{"formula": "Ti6Si2BC", "sg": "C2/m, No. 12", "case": "biaxially strained by -1% in the (001) plane", "xc": "MACE-MPA-0 (machine-learned potential)", "strain-induced change in total energy [meV atom⁻¹]": 2.314, "avg. in-plane stress (+ = tension) [GPa]": -2.726}
{"formula": "Ca2SOCl2", "sg": "C2, No. 5", "xc": "rSCAN", "remark": "doubtful: it includes the strain energy of another functional's geometry", "E_f [eV/atom]": -2.3}
{"formula": "copper carbodiimide", "sg": "R-3m, No. 166", "case": "uniaxial [0001] strain of -3%", "xc": "PBEsol", "density of states within about 0.2 eV of the Fermi energy [states/eV per atom]": 0.471, "mean Fermi speed [10⁵ m/s]": 4.020, "strain-induced change in total energy [meV atom⁻¹]": 8.261, "uniaxial normal stress (compression negative) [GPa]": -8.749}
{"formula": "TaMo6", "sg": "Fmmm", "xc": "EAM (force field)", "Debye temperature from elastic wave velocities [K]": 420.6}
{"formula": "Zr2N2Te", "sg": "Immm", "xc": "PBEsol", "remark": "doubtful: the gap is so narrow that the bands may be inverted", "harmonic mean of the directional hole effective masses [m₀]": 0.660}
{"formula": "BiZnEu", "sg": "P6_3/mmc, No. 194", "xc": "HSE06", "remark": "doubtful: it includes the strain energy of another functional's geometry", "E_f [eV/atom]": -0.5}
{"formula": "Ru2Sc4Li", "sg": "R-3m, No. 166", "xc": "HISS", "remark": "without LO-TO splitting", "top zone-centre optical mode [1/cm]": 423}
{"formula": "Ni3Co3FeMn", "sg": "C2/m, No. 12", "xc": "vdW-DF2", "volume [Å^3/atom]": 12}